1. ZnO (P63mc) with V on 6.25% of the Zn sites (2.6×10²¹ cm⁻³), periodic array of neutral dopants, at the undoped r2SCAN lattice, no spin-orbit coupling: LAK on r2SCAN geometries (remark: not checked against measurements) unfolded spectral weight at the Fermi level 81 %, site-projected band weight on V (Fermi surface) 15 %, projection of the pristine host band onto the atom the dopant replaces, at the Fermi surface 2.7 %
2. hexagonal wurtzite-phase CdS, space group P6₃mc (No. 186), with In on 6.25% of the Cd sites (1.2×10^21 cm^-3), periodically repeated neutral impurity, at the pure host's r2SCAN+rVV10 lattice constants, SOC not included: LAK on r2SCAN geometries (remark: not checked against measurements) unfolded spectral weight at the Fermi level 67 %, site-projected band weight on In (Fermi surface) 26 %, projection of the pristine host band onto the atom the dopant replaces, at the Fermi surface 3.0 %